First-principles data

According to rev-vdW-DF2, the reaction SiI* → I* + Si* on Si/Ti-terminated C54-TiSi2(131) (axes a < b < c) has a length of the breaking Si-I bond in the transition state of 3.19 Å, a ν_imag of the transition state (magnitude, slab frozen) of 106 cm^-1, a q_ads(TS), net Bader charge of -0.45 e and a zero-point energy contribution to the forward activation barrier of -0.02 eV.

According to rev-vdW-DF2, dissociation of adsorbed SiH2I into adsorbed SiH2 and an adsorbed I atom on Ni-terminated δ-Ni2Si(100) (axes b < a < c) has a length of the breaking Si-I bond in the transition state of 3.85 Å, a ν_imag of the transition state (magnitude, slab frozen) of 54 cm^-1, a q_ads(TS), net Bader charge of 0.00 e and a zero-point energy contribution to the forward activation barrier of -0.04 eV.

According to rev-vdW-DF2, the reaction SiI2CH3* → SiICH3* + I* on Si-terminated NbSi2(10-12) has a length of the breaking Si-I bond in the transition state of 3.29 Å, a ν_imag of the transition state (magnitude, slab frozen) of 68 cm^-1, a q_ads(TS), net Bader charge of -0.43 e and a zero-point energy contribution to the forward activation barrier of -0.01 eV.

According to rev-vdW-DF2, SiF3I(ads) → SiF3(ads) + I(ads) on Si-terminated IrSi(011) (axes b < a < c) has a length of the breaking Si-I bond in the transition state of 2.57 Å, a ν_imag of the transition state (magnitude, slab frozen) of 83 cm^-1, a q_ads(TS), net Bader charge of -0.11 e and a zero-point energy contribution to the forward activation barrier of -0.02 eV.